First-principles data

compound	symmetry	system	functional	remark	result
BaMgZrSe4	P4/nbm	-	r2SCAN	doubtful	directionally averaged hole effective mass (harmonic mean) 0.949 m_0
ZrSi4C5	P3m1	-	PBEsol	doubtful	directionally averaged hole effective mass (harmonic mean) 0.530 m_0
ScMoN3	Ama2	-	r2SCAN	-	directionally averaged hole effective mass (harmonic mean) 0.727 m_0
BeMgZn2Te4	P-42m	-	PBEsol	-	directionally averaged hole effective mass (harmonic mean) 0.333 m_0; Hill-averaged shear modulus G_H 21.80 GPa; polycrystalline Young's modulus (Hill) 56.86 GPa; highest phonon frequency at q = 0 for the cell used in the calculation 419.8 cm⁻¹; formation energy referenced to the P-43m phases of BeZn3Te4 and BeMg3Te4 13.90 meV per atom; Poisson's ratio (Hill) 0.304
BeMg3S4	Cm	-	r2SCAN+D3(BJ)-ATM	-	directionally averaged hole effective mass (harmonic mean) 0.727 m_0
Cs2SnSe3	Cmcm	-	TASK	doubtful	directionally averaged hole effective mass (harmonic mean) 0.635 m_0
La2CF2	P-3m1	-	PBEsol+SOC	-	directionally averaged hole effective mass (harmonic mean) 2.201 m_0
Ba3SrCd2S6	Cm	-	PBEsol	doubtful	directionally averaged hole effective mass (harmonic mean) 0.640 m_0
Ag2Al2Se2TeS	P1	-	PBEsol	-	directionally averaged hole effective mass (harmonic mean) 0.367 m_0; Hill-averaged shear modulus G_H 16.82 GPa; polycrystalline Young's modulus (Hill) 44.74 GPa; highest phonon frequency at q = 0 for the cell used in the calculation 401.0 cm⁻¹; formation energy referenced to the Cc phases of AgAlSeTe and AgAlSeS 10.03 meV per atom; Poisson's ratio (Hill) 0.330
K2PtF4	P4/mmm	-	rVV10	doubtful	directionally averaged hole effective mass (harmonic mean) 0.877 m_0
Li2O	Fm-3m	under uniaxial strain of +3% in the [111] direction	LDA	-	directionally averaged hole effective mass (harmonic mean) 1.374 m_0; strain-induced change in total energy 3.227 meV per atom; axial stress under uniaxial loading (tensile positive) 4.412 GPa
Sr2H3Br	P-3m1	-	PBEsol	-	directionally averaged hole effective mass (harmonic mean) 0.277 m_0; Hill-averaged shear modulus G_H 24.77 GPa; polycrystalline Young's modulus (Hill) 61.32 GPa; C11 79.71 GPa; C12 27.42 GPa; C13 18.09 GPa
Li4AgCl5	R3m	-	vdW-DF-C09	-	directionally averaged hole effective mass (harmonic mean) 2.217 m_0
Al2GaAs3	R3	-	PBEsol	-	directionally averaged hole effective mass (harmonic mean) 0.210 m_0; Hill-averaged shear modulus G_H 39.41 GPa; polycrystalline Young's modulus (Hill) 99.82 GPa; C11 129.1 GPa; C12 48.55 GPa
Mg4BiSbAs2O12	Amm2	-	r2SCAN+D4	-	directionally averaged hole effective mass (harmonic mean) 3.076 m_0; highest phonon frequency at q = 0 for the cell used in the calculation 964.5 cm⁻¹
Li4Sr3SnGeN6	Cm	-	PBEsol	doubtful	directionally averaged hole effective mass (harmonic mean) 1.357 m_0
ZrSnS2Se2	Imm2	-	MS0	-	directionally averaged hole effective mass (harmonic mean) 0.370 m_0
KScS2	P-3m1	-	PBEsol	-	directionally averaged hole effective mass (harmonic mean) 0.468 m_0; Hill-averaged shear modulus G_H 31.08 GPa; polycrystalline Young's modulus (Hill) 77.80 GPa; C11 99.79 GPa; C12 32.73 GPa
Cs2ZnMgI2Br4	I4/mmm	-	r2SCAN	doubtful	directionally averaged hole effective mass (harmonic mean) 0.939 m_0
Bi3O4Br	P4/mmm	-	r2SCAN	-	directionally averaged hole effective mass (harmonic mean) 3.062 m_0; median optical transition energy 6.313 eV
K2YO6I	Fm-3m	-	PBEsol	doubtful	directionally averaged hole effective mass (harmonic mean) 1.744 m_0
MgGa2Te4	I-4	-	SOGGA	-	directionally averaged hole effective mass (harmonic mean) 0.294 m_0
ScZnAlO4	R3m	-	mBJ	-	directionally averaged hole effective mass (harmonic mean) 2.052 m_0
Pb4SSe2Te	Pmm2	-	optB86b-vdW	doubtful: the gap is so narrow that the bands may be inverted	directionally averaged hole effective mass (harmonic mean) 0.125 m_0
Mg5Se2Te3	I-4m2	-	r2SCAN	doubtful	directionally averaged hole effective mass (harmonic mean) 0.587 m_0
CsScO2	R-3m	-	SG4	-	directionally averaged hole effective mass (harmonic mean) 0.978 m_0
MgGaAlSeS2Te	P1	-	r2SCAN	doubtful	directionally averaged hole effective mass (harmonic mean) 1.142 m_0
Cs4AuCl3	Pm-3m	-	PBEsol	-	directionally averaged hole effective mass (harmonic mean) 0.474 m_0; Hill-averaged shear modulus G_H 6.32 GPa; polycrystalline Young's modulus (Hill) 16.41 GPa; C11 32.19 GPa; C12 4.20 GPa; C44 3.47 GPa
Ca2Ga2O5	Fmmm	-	PBEsol	doubtful	directionally averaged hole effective mass (harmonic mean) 1.386 m_0
MgCdSnSeS2	Cm	-	r2SCAN	-	directionally averaged hole effective mass (harmonic mean) 0.514 m_0; formation energy referenced to the P3m1 phases of MgCdSnS3 and MgCdSnSe3 5.456 meV per atom
Cu2CdSiSe4	I-42m	-	r2SCAN+D3(BJ)-ATM	-	directionally averaged hole effective mass (harmonic mean) 0.342 m_0
MgCdO2	Pmmn	-	TASK	-	directionally averaged hole effective mass (harmonic mean) 1.280 m_0